1. Mn substituting for Al at the Σ9 (221)[1-10] symmetric tilt grain boundary in CsCl-type NiAl, 4.06 solute atoms per nm²: LDA (remark: a lower structure may exist) manganese solute magnetic moment 3.03 μ_B
2. substitutional Mn (on Ti) at the (131) twin interface in Strukturbericht C54 TiSi2, 2.74 solute atoms per nm², with a the shortest axis and c the longest: GGA-PBEsol (remark: the functionals differ on the solute's moment) manganese solute magnetic moment 0.00 μ_B